Calculated properties

Task: estimate the PBEsol+SOC result for MgMoTeO6 in P312, no. 149 (on the lattice of MgMnTeO6).
Answer: calculated electronic band gap 0.77 eV